ordered Cd0.5Zn0.5Te in P-4m2 by r²SCAN+rVV10 → D_calc 5.76 g/cc, energy relative to competing phases 12 meV/atom, cohesive energy of the solid 2.52 eV atom⁻¹
ruarsite (RuAsS) in P2_1/c by r²SCAN → D_calc 7.09 g/cc, energy relative to competing phases -22 meV/atom, cohesive energy of the solid 4.63 eV atom⁻¹; vs measured: density = 7.08 g/cm³ (ruarsite)
BaZnPF in P4/nmm by r²SCAN → D_calc 5.15 g/cc, energy relative to competing phases -14 meV/atom, cohesive energy of the solid 4.05 eV atom⁻¹
Zr2CoGa8 in P4/mmm by r²SCAN → D_calc 7.41 g/cc, energy relative to competing phases 9 meV/atom, cohesive energy of the solid 3.97 eV atom⁻¹, electronic density of states at the Fermi level N(E_F) 0.36 per eV per atom
antiperovskite Er3TlC by GGA-PBEsol → D_calc 10.82 g/cc, energy relative to competing phases -156 meV/atom, electronic density of states at the Fermi level N(E_F) 0.09 per eV per atom
La3 N2 Se1 in P-3m1 by r²SCAN → D_calc 6.74 g/cc, energy relative to competing phases -5 meV/atom, cohesive energy of the solid 5.76 eV atom⁻¹, electronic density of states at the Fermi level N(E_F) 0.23 per eV per atom
Ac2 Mg1 O2 in I4/mmm by r²SCAN → D_calc 6.03 g/cc, energy relative to competing phases 33 meV/atom, cohesive energy of the solid 5.30 eV atom⁻¹, electronic density of states at the Fermi level N(E_F) 0.27 per eV per atom
CuGaGeTe4 in I-4 by r²SCAN → D_calc 5.74 g/cc, energy relative to competing phases -6 meV/atom, cohesive energy of the solid 3.04 eV atom⁻¹
La5PdSe4 in I4/mmm by r²SCAN+rVV10 → D_calc 6.58 g/cc, energy relative to competing phases 37 meV/atom, cohesive energy of the solid 5.57 eV atom⁻¹, electronic density of states at the Fermi level N(E_F) 0.69 per eV per atom
Co1 Sc1 Si1 in Pnma by r²SCAN → D_calc 5.03 g/cc, energy relative to competing phases -58 meV/atom, cohesive energy of the solid 5.25 eV atom⁻¹, electronic density of states at the Fermi level N(E_F) 0.32 per eV per atom
rhombohedral CsPbF3 by r²SCAN → D_calc 5.97 g/cc, energy relative to competing phases -15 meV/atom, cohesive energy of the solid 3.93 eV atom⁻¹; vs measured: CsPbF3 (Pm-3m): density = 6 g/cm³
IrSbSe4 in C2/m by r²SCAN+rVV10 → D_calc 7.28 g/cc, energy relative to competing phases -20 meV/atom, cohesive energy of the solid 3.87 eV atom⁻¹
Ti2Si2O7 in C2/m by GGA-PBEsol → D_calc 3.67 g/cc, energy relative to competing phases 105 meV/atom
Cu1 Hf1 In1 Pd1 in F-43m by GGA-PBEsol → D_calc 11.63 g/cc, energy relative to competing phases -2 meV/atom, electronic density of states at the Fermi level N(E_F) 0.38 per eV per atom
Br6 Na2 Re1 in R-3 by r²SCAN+rVV10 → D_calc 4.63 g/cc, energy relative to competing phases -22 meV/atom, cohesive energy of the solid 3.14 eV atom⁻¹
Nb1 P1 Se1 in Immm by GGA-PBEsol → D_calc 6.60 g/cc, energy relative to competing phases 27 meV/atom, electronic density of states at the Fermi level N(E_F) 0.44 per eV per atom
ZnBe2Te3 in Cc by r²SCAN+rVV10 → D_calc 5.32 g/cc, energy relative to competing phases 8 meV/atom, cohesive energy of the solid 3.29 eV atom⁻¹
As1 Bi1 Hg1 in R3m by r²SCAN+rVV10 → D_calc 9.11 g/cc, energy relative to competing phases 104 meV/atom, cohesive energy of the solid 2.04 eV atom⁻¹, electronic density of states at the Fermi level N(E_F) 0.171 per eV per atom
NbV2C in C2/m by r²SCAN → D_calc 6.74 g/cc, energy relative to competing phases 56 meV/atom, cohesive energy of the solid 6.24 eV atom⁻¹, electronic density of states at the Fermi level N(E_F) 0.62 per eV per atom
Sr3Cu2Ge3 in Cmcm by r²SCAN → D_calc 5.14 g/cc, energy relative to competing phases 36 meV/atom, cohesive energy of the solid 3.60 eV atom⁻¹, electronic density of states at the Fermi level N(E_F) 0.54 per eV per atom
Pt2InSe3 in P-3m1 by r²SCAN → D_calc 9.47 g/cc, energy relative to competing phases 13 meV/atom, cohesive energy of the solid 4.07 eV atom⁻¹, electronic density of states at the Fermi level N(E_F) 0.23 per eV per atom
Ag2 Cd1 S4 Si1 in Pc by r²SCAN → D_calc 4.51 g/cc, energy relative to competing phases -16 meV/atom, cohesive energy of the solid 3.48 eV atom⁻¹
ordered Ga0.25Al0.75 in Pm-3m by r²SCAN+rVV10 → D_calc 3.90 g/cc, energy relative to competing phases 52 meV/atom, cohesive energy of the solid 3.51 eV atom⁻¹, electronic density of states at the Fermi level N(E_F) 0.42 per eV per atom
Cs2 Ge3 In6 Te14 in P-3m1 by r²SCAN → D_calc 5.01 g/cc, energy relative to competing phases -20 meV/atom, cohesive energy of the solid 2.90 eV atom⁻¹; vs measured: density = 5.3 g/cm³ (trigonal, X-ray density)